Calculated properties

AlIn3O6 (Imm2) / HSE06 / mean distance from In to its 5 nearest neighbours 2.123 Å
La3Ni4In2 (C2/m) / PBEsol / mean distance from In to its 5 nearest neighbours 2.627 Å